α-quartz SiO2 in P3221, Hf on Si's site next to a vacancy of O, net spin 0 μB at charge +2 and 1 μB at charge +1, in a metastable form at charge +1 / HISS (remark: it has rearranged away from the named sites; one charge is never the lowest (negative U); an unsure charge correction; one vibration describes it poorly; such barriers missed their lab check, and real ones can be far lower) / ΔE$_b$ for h⁺ capture (Marcus), initial charge state +1: 1.54 eV
diamond cubic Si, (H$_{i}$ + O$_{i}$) complex, net spin 0 μB at charge +1 and 1 μB at charge 0 / DD-r2SCAN (remark: one charge is never the lowest (negative U); such barriers missed their lab check, and real ones can be far lower) / ΔE$_b$ for e⁻ capture (Marcus), initial charge state +1: 0.11 eV / ΔE$_b$ for h⁺ capture (Marcus), initial charge state 0: 2.22 eV
beta-Ga$_2$O$_3$ in C2/m, Te$_{O}$ defect, on the O site with 4 Ga neighbours at a mean 2.01 Å, net spin 0 μB at charge +6 and 1 μB at charge +5, in a metastable form at charge +5 / HISS (remark: it has rearranged away from the named sites; the same atoms are lower as another defect; one charge is never the lowest (negative U); an unsure charge correction; one vibration describes it poorly; the host also self-traps holes; from an extrapolated curve; such barriers missed their lab check, and real ones can be far lower) / ΔE$_b$ for h⁺ capture (Marcus), initial charge state +5: 0.03 eV
wurtzite GaN in P6$_3$mc, Si$_{N}$ defect, net spin 0 μB at charge +5 and 1 μB at charge +4 / DD-r2SCAN (remark: it has rearranged away from the named sites; one charge is never the lowest (negative U); the same atoms are lower as another defect; an unsure charge correction; the carrier changes its orbital on the way; such barriers missed their lab check, and real ones can be far lower) / ΔE$_b$ for e⁻ capture (Marcus), initial charge state +5: 0.91 eV / classical barrier to hole trapping by the defect in charge state +4, from configuration-coordinate curves: 0.02 eV / ΔE$_b$ for h⁺ capture (Marcus), initial charge state +4: 0.00 eV
monoclinic HfO$_2$, (F$_{i}$ + H$_{i}$) complex, net spin 1 μB at charge -1 and 0 μB at charge -2, in a metastable form at charge -1 / r2SCAN (remark: one charge is never the lowest (negative U); the pair isn't bound at some charges; the host also self-traps holes; such barriers missed their lab check, and real ones can be far lower) / ΔE$_b$ for h⁺ capture (Marcus), initial charge state -2: 0.02 eV
monoclinic ZrO$_2$, F$_{i}$ defect, net spin 1 μB at charge 0 and 0 μB at charge -1, in a metastable form at charge 0 / r2SCAN (remark: from an extrapolated curve; such barriers missed their lab check, and real ones can be far lower) / ΔE$_b$ for e⁻ capture (Marcus), initial charge state 0: 0.94 eV
corundum (Al$_2$O$_3$), P$_{Al}$ defect, net spin 0 μB at charge -2 and 1 μB at charge -3 / DD-r2SCAN (remark: a lower electronic state was found; one charge is never the lowest (negative U); the carrier changes its orbital on the way; such barriers missed their lab check, and real ones can be far lower) / ΔE$_b$ for e⁻ capture (Marcus), initial charge state -2: 0.02 eV
4H-SiC in P63mc, Be on C's site, on the quasi-cubic site of C, net spin 0 μB at charge +4 and 1 μB at charge +3 / HSE06 (remark: it has rearranged away from the named sites; an unsure charge correction; such barriers missed their lab check, and real ones can be far lower) / ΔE$_b$ for e⁻ capture (Marcus), initial charge state +4: 1.62 eV / classical barrier to hole trapping by the defect in charge state +3, from configuration-coordinate curves: 0.01 eV / ΔE$_b$ for h⁺ capture (Marcus), initial charge state +3: 0.02 eV
β-Si$_3$N$_4$ in P6$_3$/m, (Si$_{N}$ + v$_{N}$) complex, on the N site with 3 Si neighbours at a mean 1.73 Å and the N site with 3 Si neighbours at a mean 1.74 Å, net spin 1 μB at charge +1 and 0 μB at charge 0, in a metastable form at charge 0 / DD-r2SCAN (remark: such barriers missed their lab check, and real ones can be far lower) / ΔE$_b$ for h⁺ capture (Marcus), initial charge state 0: 0.68 eV
InGaZnO$_4$ in P2/m, N$_{O}$ defect, with its cations ordered, on the O site with 2 Ga + 2 Zn neighbours at a mean 1.99 Å, net spin 2 μB at charge +3 and 1 μB at charge +2 / HSE06 (remark: one charge is never the lowest (negative U); the spin is unsure; an unsure charge correction; such barriers missed their lab check, and real ones can be far lower) / ΔE$_b$ for e⁻ capture (Marcus), initial charge state +3: 0.04 eV / classical barrier to hole trapping by the defect in charge state +2, from configuration-coordinate curves: 0.02 eV / ΔE$_b$ for h⁺ capture (Marcus), initial charge state +2: 0.03 eV
zinc-blende SiGe in F-43m, S on Si's site, an ordered alloy, net spin 1 μB at charge +1 and 0 μB at charge 0 / HISS (remark: such barriers missed their lab check, and real ones can be far lower) / ΔE$_b$ for e⁻ capture (Marcus), initial charge state +1: 0.76 eV